Task: estimate the r2SCAN result for antipolar o-HfO₂ (Pbca) with 6.25% Mg cation substitution compensated by 3.12% vacancies on the O sublattice (epitaxial constraint: polar phase (111), biaxial strain 0%, orientation of lowest energy for this phase, 1 SQS, Hf₃₀Mg₂O₆₂) (remark: not checked against measurements).
Answer: calculated band gap (counting any defect levels) 4.54 eV

Q: What does PBEsol ΔSCF on r²SCAN+rVV10 geometries give for a surface Al atom (bonded to F and 3 N; 1.7 Å below the adsorbate-free surface's top heavy atom; one of 3 alike) beside intact adsorbed ZnEt2 on (0001) surface of AlN with three fluorine atoms for every four outermost aluminum atoms (areal coverage of 1.00 per square nanometer) (remark: its lab check passed, but had no case like this; the slab has an unscreened polarization field; the slab's own field lowers the top's lines by roughly 0.55 eV against the substrate's; at best metastable, as a reacted form is lower; a bond of the surface opens)?
A: The core-level Al 2p3/2 binding-energy shift (relative to the substrate's own line) is -0.34 eV.

Task: estimate the harmonic transition-state theory on optB88-vdW//rev-vdW-DF2 result for scission of surface-bound Ru(CO)₅ into surface-bound Ru(CO)₄ and CO on Ru(0001) predosed with H to 10.1 atoms/nm² (1.59 nm² surface supercell) (remark: the same calculation in rev-vdW-DF2 missed its lab check on clean surfaces' barriers; a ligand is bound by another atom than usual; an adsorbed state may be short-lived; it may split as it lands; the search may have missed a lower arrangement of the layer; may be too fast, as any rise to the separated fragments isn't counted).
Answer: log10 of the forward rate constant in s⁻¹ (200 °C) 12.9, log10 of the forward rate constant in s⁻¹ (300 °C) 13.1 and log10 of the forward rate constant in s⁻¹ (400 °C) 13.1

Q: What does PBEsol give for the band of the C-H stretch of CH bonded to two C and Ru (the higher in wavenumber of 2 such; 8 modes per cell) at the reacting site after the step RuCp2 → C10H9Ru* + H* (RuCp2 dissociates at a C-H bond of a ring) on Ir(111), with a quarter layer of O in fcc hollows (2×2) (1.0 nm² cell) (remark: not checked against measurements; the product may have lower forms)?
A: The infrared intensity (per cell, field normal to the surface) is 8.2 km/mol.

Task: estimate the HSE06 result for interstitial Ag in zinc-blende CdTe (F-43m) (remark: a lower state may be missing; this method missed its lab check).
Answer: highest stable charge 1 e and lowest stable charge 0.00 e

Task: estimate the HSE06 on r²SCAN geometries result for a Ga atom (bonded to 4 O; 2.88 Å from the defect) at an O vacancy with one H 2.6 Å away (charge -1; as H on metal; the missing O was bonded to 3 In and 1 Zn; the metals nearest to the vacant site are In at 1.8 Å, Zn at 2.3 Å, In at 2.3 Å, In at 2.6 Å and Zn at 2.8 Å) in amorphous In-Ga-Zn oxide (In:Ga:Zn = 2:1:3) (remark: such values missed their lab check; a learned potential made the glass; it may ionize in a larger cell; metals trap two of the electrons, and in HSE06 such forms are almost never as stable as charge +1).
Answer: quadrupole coupling C_Q of ⁷¹Ga -10.4 MHz

Q: What does DD-PBE0 on HSE06 geometries give for F on O's site next to interstitial H in cubic Y2O3 (Ia-3) (charge -1, spin 1/2, about C1 symmetry, nucleus: Y with 6 O at 2.25 to 2.37 Å, 3.74 Å from the atom with the most spin)?
A: The net spin on the atom (in its Voronoi cell) is 0.129 electrons.

Task: estimate the r2SCAN result for diffusion of the Si self-interstitial along the coincidence interface of Si-terminated CoSi2(111) with Ru(0001) (domain matching at 7:13 surface unit cells, 5.2° twist, Ru carrying strains of 2% and 2%) (remark: this method missed its lab check; an idealized interface; metastable, as the host can rebuild around the defect; the defect's lowest form includes an antisite, and might come apart).
Answer: segregation energy from the same defect in bulk CoSi2 (negative if bound) -1.27 eV

Task: estimate the PW6B95-D3(BJ)//ωB97X-D3(BJ) result for the gas-phase silylation Mo(CH2CHCH2)Cp(CO)2 + SiH2Cl2 → Mo(SiHCl2)Cp(CO)2 + CH3CHCH2 (remark: not checked against measurements; an atom bridges the metal and another atom in the product).
Answer: reaction enthalpy at 298 K -0.8 kJ/mol

Task: estimate the G0W0@r²SCAN + r²SCAN relaxation energies result for Ir_Al in ordered Ga₀.₂₅Al₀.₇₅P (P4̄3m) (atomically ordered alloy) (remark: spin-orbit coupling matters here, and is left out; less sure for a partly filled d or f shell; not converged with the cell's size; not checked against measurements).
Answer: transition level above valence band (+2/+1) 0.47 eV

Q: What does r²SCAN + Landauer transport give for Mn-for-Sc substitution at the Σ11 (113)[11̄0] STGB of L1₂-ordered Al₃Sc (1.81 solute atoms/nm²) (remark: this method missed its lab check on pure metals' clean boundaries; what a magnetic solute adds depends strongly on the functional; may not be converged)?
A: The specific resistance added to the clean boundary's is -0.060 fΩ m², the specific resistance is 1.68 fΩ m², the mean electron reflection probability is 49.0 % and the Landauer conductance per area is 0.2921 ×10¹⁵ S/m².

Q: What does HSE06 give for N on O's site near the interface of amorphous HfO2 on amorphous InGaZn4O7 (2.8 Å into the amorphous HfO2 from interface 2, at a site bonded to 3 Hf + 1 Zn) (remark: one site in one model; a metastable level; includes a wider rearrangement of the stack; this method missed its lab check; includes rebonding)?
A: The vertical level above valence band of amorphous InGaZn4O7 (charge +3 to +2) is 3.10 eV, the relaxation energy after the vertical transition (charge +3 to +2) is 1.56 eV, the vertical level above valence band of amorphous InGaZn4O7 (charge +2 to +3) is 0.22 eV, the relaxation energy after the vertical transition (charge +2 to +3) is 1.31 eV and the mass-weighted displacement ΔQ between the charge states (+3/+2) is 5.7 amu^½ Å.